First-principles data

Task: estimate the HSE06 result for Mn replacing Hf (MnHf) in hafnon (hafnium silicate) (total magnetic moment 4 μB for q = -1 and 5 μB for q = -2).
Answer: E(-1/-2) - E_VBM 2.95 eV and E_CBM - E(-1/-2) 4.29 eV

Q: What does r²SCAN with HSE06 band edges give for interstitial P in MgZnO2 in Pmc21 (an ordered alloy) (remark: a lower state may be missing; the host's gap may be too narrow)?
A: The E(+1/0) - E_VBM is 2.57 eV and the E_CBM - E(+1/0) is 1.29 eV.

Q: What does HSE06 give for Ba on Hf's site next to S on O's site in monoclinic HfO2 in P21/c (in its lowest form at each charge) (remark: its two charges lie on unlike sites or axes; not checked against measurements)?
A: The E(0/-2) - E_VBM is 2.77 eV, the pressure coefficient of the energy separation from the VBM up to the (0/-2) level is 9 meV/GPa and the pressure dependence of the (0/-2) level depth below E_C, d(E_C − E_T)/dP is -8 meV/GPa.

Task: estimate the HSE06 on r²SCAN geometries result for one extra Ni atom in porous carbon-doped silicon oxide (SiCOH) with two methyl groups for each three Si (ground-state site in each structural model, averaged over models) (remark: not checked against measurements; the glass is a bond-switching model).
Answer: E(+2/+1) - E_VBM 1.65 eV, E(+1/0) - E_VBM 4.61 eV and E(0/-1) - E_VBM 5.49 eV

Q: What does DD-PBE0 on r²SCAN geometries give for a single interstitial Co atom in a-La₂Hf₂O₇ (ground-state site in each structural model, averaged over models) (remark: not checked against measurements; a learned potential made the glass; an electronic state is unsure)?
A: The E(0/-1) - E_VBM is 4.85 eV.

Q: What does r²SCAN+rVV10 with HSE06 band edges + a polaron self-interaction correction give for Sr on In's site in In3AlAs4 in P-43m (an ordered alloy) (remark: spin-orbit coupling matters here, and is left out; may be too deep; this method missed its lab check)?
A: The E(0/-1) - E_VBM is 0.39 eV and the E_CBM - E(0/-1) is 0.65 eV.

Q: What does DD-RSH-CAM give for Sc replacing Sn (ScSn) in ordered inverse spinel zinc orthostannate in P4₁22, #91 (remark: less sure for a partly filled d or f shell; the host's gap may be too wide; this method missed its lab check)?
A: The E(+1/-1) - E_VBM is 2.00 eV and the E_CBM - E(+1/-1) is 2.77 eV.

Task: estimate the HSE06 result for Ca on Al's site next to a vacancy of Al in wurtzite AlN in P63mc (net spin 2 μB at charge -2 and 1 μB at charge -3, in a metastable form at charge -2) (remark: the pair isn't bound at some charges).
Answer: E(-2/-3) - E_VBM 2.62 eV and E_CBM - E(-2/-3) 2.97 eV

Task: estimate the DD-RSH-CAM result for C replacing Sb (CSb) in stibnite (antimony sulfide) (Wyckoff position 4c, coordinated by 5 S at an average distance of 2.70 Å) (remark: a charge may not be stable; this method missed its lab check).
Answer: E(+1/0) - E_VBM 1.36 eV, E_CBM - E(+1/0) 0.45 eV, E(0/-1) - E_VBM 1.58 eV and E_CBM - E(0/-1) 0.23 eV

Task: estimate the r²SCAN with HSE06 band edges result for interstitial H in zinc-blende ZnS in F-43m (remark: the host's gap may be too narrow).
Answer: E(+1/-1) - E_VBM 2.15 eV and E_CBM - E(+1/-1) 1.22 eV

Task: estimate the r²SCAN with HSE06 band edges + a polaron self-interaction correction result for Y on Al's site in MgAl2O4 spinel in Fd-3m (remark: less sure for a partly filled d or f shell; the host's gap may be too narrow).
Answer: E(+1/0) - E_VBM 0.83 eV and E_CBM - E(+1/0) 6.35 eV

Task: estimate the HSE06 result for Ba replacing Al (BaAl) in Al₇GaN₈ in Cm, #8 (chemically ordered alloy, 2a site, 4 N neighbors, mean bond length 1.90 Å) (remark: a lower state may be missing; the host's gap may be too narrow; not checked against measurements).
Answer: E(+2/+1) - E_VBM 0.48 eV, E_CBM - E(+2/+1) 4.74 eV, E(+1/0) - E_VBM 0.74 eV, E_CBM - E(+1/0) 4.49 eV, E(0/-1) - E_VBM 1.57 eV and E_CBM - E(0/-1) 3.65 eV

Task: estimate the r²SCAN with HSE06 band edges result for an interstitial Al atom (Alᵢ) in S₃SeZn₄ in P4̄3m, #215 (ordered alloy) (remark: a lower state may be missing; the host's gap may be too narrow; the guest may have taken a host atom's site).
Answer: E(+1/-1) - E_VBM 2.85 eV and E_CBM - E(+1/-1) 0.19 eV

Task: estimate the G0W0 from r²SCAN + r²SCAN+rVV10 relaxation energies result for Re replacing Mg (ReMg) in MgSe₂Zn in P4̄m2, #115 (ordered alloy) (remark: spin-orbit coupling matters here, and is left out; less sure for a partly filled d or f shell; the host's gap may be too narrow; not converged with the cell's size; not checked against measurements).
Answer: E(+2/+1) - E_VBM 1.32 eV

Q: What does rev-vdW-DF2 give for the Al-adatom defect on free-standing monolayer SnS in the puckered phase (remark: one charge is never the lowest in HSE06 (negative U); such values missed their lab check)?
A: The E(+1/0) - E_VBM is 1.21 eV, the E_CBM - E(+1/0) is 0.30 eV, the vacuum-aligned ε(+1/0) is -3.58 eV, the E(0/-1) - E_VBM is 1.41 eV, the E_CBM - E(0/-1) is 0.09 eV and the vacuum-aligned ε(0/-1) is -3.38 eV.

Task: estimate the HSE06 result for Zn_W in free-standing monolayer 2H-WSe₂ (remark: a charge is only barely stable; such values missed their lab check).
Answer: E(+1/0) - E_VBM 0.14 eV, E_CBM - E(+1/0) 1.94 eV and vacuum-aligned ε(+1/0) -5.33 eV

Q: What does HSE06 give for Ge replacing Al (GeAl) in Al₄AsSb₃ in P4̄3m, #215 (ordered alloy) (remark: spin-orbit coupling matters here, and is left out; a lower state may be missing; a charge may not be stable; this method missed its lab check)?
A: The E(+1/0) - E_VBM is 1.20 eV, the E_CBM - E(+1/0) is 0.22 eV, the E(0/-1) - E_VBM is 1.42 eV and the E_CBM - E(0/-1) is 0.01 eV.

Task: estimate the HISS result for a defect pair of antisite Zn on the Ga sublattice and Sn replacing Ga (ZnGa–SnGa) in IGZO (InGaZnO₄) in P2/m, #10 (ordered-cation model, N↑ − N↓ equivalent to 1 μB at q = +1 and 0 μB at q = 0) (remark: this method missed its lab check).
Answer: E(+1/0) - E_VBM 0.71 eV and E_CBM - E(+1/0) 3.33 eV

Q: What does r2SCAN give for a defect pair of an interstitial O atom and Te on a lattice site (Oᵢ–Te_{Si}) in diamond cubic silicon (total magnetic moment 1 μB for q = +1 and 0 μB for q = 0) (remark: depends on the cell's size; this method missed its lab check)?
A: The E(+1/0) - E_VBM is 0.69 eV and the E_CBM - E(+1/0) is 0.08 eV.

Q: What does DD-RSH-CAM give for Y replacing Ti (YTi) in rutile titanium dioxide in P4₂/mnm, #136 (remark: this method missed its lab check)?
A: The E(+1/-1) - E_VBM is 0.93 eV and the E_CBM - E(+1/-1) is 3.18 eV.

Q: What does DD-RSH-CAM give for an interstitial Pt atom (Ptᵢ) in α-gallium(III) oxide (remark: a lower state may be missing; spin-orbit coupling matters here, and is left out; less sure for a partly filled d or f shell; the host's gap may be too wide; this method missed its lab check)?
A: The E(+2/0) - E_VBM is 4.28 eV and the E_CBM - E(+2/0) is 1.62 eV.

Task: estimate the HISS result for Au replacing In (AuIn) in bixbyite indium(III) oxide (6-fold O-coordinated In site, mean distance 2.18 Å, total magnetic moment 1 μB for q = +1 and 0 μB for q = 0, metastable configuration for q = 0) (remark: one charge is never the lowest (negative U); this method missed its lab check).
Answer: E(+1/0) - E_VBM 1.86 eV and E_CBM - E(+1/0) 1.68 eV

Task: estimate the HSE06 result for Re replacing Bi (ReBi) in BiSbTe₃ in P2/m, #10 (ordered alloy) (remark: an unsure finite-size correction; spin-orbit coupling matters here, and is left out; less sure for a partly filled d or f shell; this method missed its lab check).
Answer: E(+1/0) - E_VBM 0.45 eV and E_CBM - E(+1/0) 0.19 eV

Task: estimate the r²SCAN with HSE06 band edges result for Ag replacing Si (AgSi) in zircon (ZrSiO₄) (remark: less sure for a partly filled d or f shell; the host's gap may be too narrow).
Answer: E(+2/0) - E_VBM 1.24 eV, E_CBM - E(+2/0) 5.21 eV, E(0/-1) - E_VBM 1.77 eV, E_CBM - E(0/-1) 4.68 eV, E(-1/-2) - E_VBM 3.07 eV and E_CBM - E(-1/-2) 3.37 eV